| Crystal | System | Theory | Remark | Activation barrier from the adsorbed reactant [eV] |
|---|---|---|---|---|
| elementary step cyclo[C(CH3)CH2CH2CH2CHCH]* → cyclo[C(CH3)CH2CH2CHCHCH]* + H* on the Mo(110) surface | - | RPBE//rev-vdW-DF2 | - | 0.34 |
| CH3C(O)CC(CH2)O(ads) → CH3C(O)CC(CH)O(ads) + H(ads) on the Ir(211) surface | - | r2SCAN+rVV10//rev-vdW-DF2 | the same calculation in rev-vdW-DF2 missed its lab check | 0.54 |
| the reaction Ru(C2H5)(CO)2* → Ru(C2H5)(CO)* + CO* on Ru(10-15) | - | optB88-vdW//rev-vdW-DF2 | the same calculation in rev-vdW-DF2 missed its lab check | 0.02 |
| the reaction Rh(cod)(Cp)* → Rh(Cp)* + cod* on Rh(211) | cod: 1,5-cyclooctadiene | RPBE//rev-vdW-DF2 | DFT didn't follow the whole path; the reactant is unbound in this method, so this means little | 0.21 |
| reaction Ni(dmap)* → Ni(CH3N(CH3)CH2C(CH3)O)* + H* on Ni(111) | dmap: 1-dimethylamino-2-propoxide | optB88-vdW//rev-vdW-DF2 | the same calculation in rev-vdW-DF2 missed its lab check | 0.95 |